K2CrSiO5 (space group Pmmn, No. 59) / PBE+U / formation energy: -2.36 eV per atom
Ru4Ag2CuNi5 (space group Cm), Cm order with 33% unlike pairs / HSE06 (remark: doubtful: it includes the strain energy of another functional's geometry) / formation energy: 0.30 eV per atom